First-principles data

Ti6Mn3Tl2In [Cmmm] by DFT (LDA) (remark: doubtful: it includes the strain energy of another functional's geometry) → energy of mixing from Ti2MnIn and Ti2MnTl in the P4/mmm structure -2.705 meV/atom